DFT results

Formula  Space group  Case  Method  Remark  Result
amorphous InGaO_x (In/Ga = 1/2)  -  O atom (bonded to 1 In and 2 Ga; 2.33 Å from the defect) at interstitial H (charge -1; as H on metal; nearest metals Ga at 1.7 Å, In at 1.9 Å, In at 2.4 Å, Ga at 2.9 Å and Ga at 3.4 Å)  DFT (r2SCAN)  such values missed their lab check; a learned potential made the glass; usually not the lowest form at this charge  ¹⁷O quadrupolar coupling constant C_Q 5.29 MHz; asymmetry ηQ of the quadrupole coupling tensor 0.41
gas-phase silylation Ir(cod)Cp + SiH4 → Ir(SiH3)(cod) + CpH  -  cod: 1,5-cyclooctadiene  ωB97X-D3(BJ)  -  entropy of reaction at 298 K and 1 bar 52.0 J/(mol K); zero-point energy difference (products minus reactants) 2.0 kJ mol⁻¹
β-gallium oxide  -  Fe on the Ga site paired with In on the Ga site, charge 0, spin 5/2, on the Ga site with 6 O at a mean 2.00 Å and the Ga site with 6 O at a mean 2.00 Å, about C1 symmetry, nucleus: Fe with 6 O at 1.94 to 2.12 Å, part of the defect and with the most spin  r2SCAN on HSE06 geometries  -  Voronoi spin population of the atom 4.195 electrons
nickel substituted for scandium at the coincidence-site-lattice (CSL) interface of Al3Sc(111) and Ti(0001)  -  areal solute density 1/0.87 nm⁻², commensurate 1:4 surface cells, θ = 0°, ε(Ti) = -1.6%, -1.6%  DFT-PBEsol  the same calculation in r2SCAN missed its lab check; an idealized interface, with no sites tried inside the Ti; the conductor would break within itself first  Rice-Wang change in cleavage work per impurity atom (negative when embrittling), impurity left on the Al3Sc side of the cleaved interface 0.53 eV
reaction IrO(MeCp)* → Ir(MeCp)* + O* on Ir(111)  -  -  harmonic transition-state theory on rev-vdW-DF2  this method missed its lab check on barriers; an adsorbate's ring lies on the surface, and has nearly left its metal  log₁₀ of the forward rate constant kf (s⁻¹) at 200 °C 8.1; log₁₀ of the forward rate constant kf (s⁻¹) at 300 °C 9.2; log₁₀ of the forward rate constant kf (s⁻¹) at 400 °C 9.9
SiO2 on biaxially strained Si0.5Ge0.5(001) (in-plane lattice constant of Si)  -  Si dangling bond (backed by two Si and one Ge, a centre of the Pb family) near the interface, 0.9 Å into the Si0.5Ge0.5 from interface 1, total charge 0, reaction: Si-F + H2O → Si-OH + HF  r2SCAN + transition-state theory with a kT/h prefactor  one path at one site in one model; the reactants have a lower arrangement; not checked against measurements  decadic logarithm of the forward rate constant in 1/s, corrected for zero-point energy, at 125 °C 2.8; decadic logarithm of the forward rate constant in 1/s, corrected for zero-point energy, at 400 °C 7.2
gas-phase ion-pair formation e⁻ + Hf(OMe)4(SMe2) → Hf(OMe)3(SMe2)⁺ + OCH3⁻ + e⁻  -  -  ωB97M-V//ωB97X-D3(BJ)  not checked against measurements  thermodynamic threshold (T = 0 K) 7.79 eV
one Zr adatom on free-standing monolayer 1T-PtSe2 with one Pt vacancy  -  adatom arriving from the upper side, at its relaxed position  r2SCAN+rVV10  this method missed its lab check; the atom pulls one of the sheet's from its place  z − z_mid, with z_mid the mid-plane of the sheet 0.13 Å
Ti(C6H6)2* → Ti(C6H6)* + C6H6* on TiSi2(021) (C49, Si-term., a < c < b)  -  -  r2SCAN+rVV10//rev-vdW-DF2  the same calculation in rev-vdW-DF2 missed its lab check; the path may rise further; only an estimate, as no saddle converged  transition-state energy relative to the adsorbed reactant 0.14 eV; apparent activation energy relative to the gas-phase reactant -0.84 eV
amorphous MgAl2O4  -  one H2 molecule, at one cell's bottleneck, in a ring of 2 Al, 2 Mg and 4 O atoms, centred 1.86 Å from the nearest atom of the undisturbed glass, closest contact H to O 1.84 Å  r2SCAN on r2SCAN+rVV10 geometries  not checked against measurements; a learned potential made the glass  permeation activation energy EP (maximum along the most favorable pathway through the glass, measured from the free gas) 1.62 eV; migration energy Em (deepest site to the peak of the lowest-barrier path across the glass) 1.59 eV
Al–Br scission step Al(CH3CH(CH2)CH3)3Br* → Al(CH3CH(CH2)CH3)3* + Br* on the Al-terminated D023 ZrAl3(110) slab  -  -  harmonic transition-state theory on r2SCAN+rVV10//rev-vdW-DF2  the same calculation in rev-vdW-DF2 missed its lab check on barriers; no saddle was found on the path; a reactant or product has no intact minimum  log₁₀ of the forward rate constant kf (s⁻¹) at 200 °C 11.2; log₁₀ of the forward rate constant kf (s⁻¹) at 300 °C 11.8; log₁₀ of the forward rate constant kf (s⁻¹) at 400 °C 12.3
Sr-doped antipolar orthorhombic Pbca Hf0.5Zr0.5O2 with 3.12% Sr on the cation sites and 1.56% charge-compensating O vacancies on the O sites  -  polar-phase (001) in-plane lattice, ε∥ = -3%, this phase in its lowest-energy epitaxial orientation, single quasirandom Zr16Hf15SrO63 supercell  DFT (r2SCAN)  not checked against measurements  minimum pseudocubic lattice parameter 4.905 Å; length of the middle pseudocubic axis 5.119 Å; largest pseudocubic lattice parameter 5.315 Å
rhombohedral Bi3SbTe6  R-3m  interstitial K, atomically ordered alloy  r2SCAN+rVV10 with HSE06 band edges + a hydrogenic model with r2SCAN's band mass  a lower state may be missing; spin-orbit coupling matters here, and is left out; this method missed its lab check  (0/+1) donor level above the valence band 0.70 eV; donor ionization energy (0/+1) 0.00 eV
bare θ-TaN(0001), ending in Ta  -  ordered monolayer of the thiol C4H10S (R-SH → RS* + ½ H2, R = butyl), areal density 3.84 nm⁻², 2-molecule supercell  r2SCAN+rVV10 on rev-vdW-DF2 geometries  not checked against measurements; the uncoated surface has a lower, rebuilt form  reaction energy per molecule relative to the uncoated surface and gas-phase molecules (negative = favorable) -3.46 eV
β-Si3N4(0001) with 6.0 NH2/nm² and 6.0 NH/nm²  -  band of the antisymmetric C-H stretch of CH3 bonded to C (4 modes per cell) at the reacting site before the step N-Hf(NH2)(NEtMe)2* + NH3 → N-Hf(NH2)2(NEtMe)* + HNEtMe (earlier: Hf(NEtMe)4 binds at N-H and loses NEtMe as HNEtMe, then NH3 replaces the grafted group's NEtMe with NH2, releasing HNEtMe), cell area 1.5 nm²  DFT-PBEsol  such values missed their lab check in r2SCAN+rVV10  intensity-weighted ⟨ν̃_harm⟩ 3014 cm^-1
H–N bond cleavage in adsorbed NH, leaving H* and N*, on Ti5Si3(0001) with mixed Si/Ti termination  -  -  optB88-vdW//rev-vdW-DF2  not checked against measurements; the program warned about an electronic state; an adsorbed atom has sunk below the surface  ΔE_rxn (species adsorbed separately) -2.83 eV